Calculated properties

| Crystal | Space group | Case | Method | Remark | Result |
|---|---|---|---|---|---|
| Ag3PTe4 | Pmn21 | (110) surface, 11.3 Å film | GAM | - | calculated lowest direct band-gap energy E_dir 0.922 eV |
| Ti4Ir2Ru | P-1 | - | r²SCAN | - | calculated E_gap 0.00 eV |
| La3Pt3Ge | No. 2 | - | r²SCAN | - | formation energy per atom -1.16 eV atom⁻¹ |
| Ca2PN3(001) | No. 64 | 16.8 Å film | HSE | - | electron affinity χ 1.22 eV |
| KNaSmTaO5(100) | No. 129 | 5.7 Å film | r²SCAN | - | electron affinity χ 3.16 eV |
| V4W3Cr(110) | No. 123 | 6.4 Å film | HSE | - | WF 4.97 eV |
| LaCuO3 | No. 167 | - | rev-vdW-DF2 | - | density of states within about 0.4 eV of the Fermi energy 0.246 states/eV per atom |
| Zr4Ti3N7 | No. 2 | neutral titanium-on-zirconium antisite (Ti_{Zr}) (site 1 of 2), 28-atom cell, from the pure elements | MS1 | doubtful: it includes the strain energy of another functional's geometry | formation energy 0.14 eV |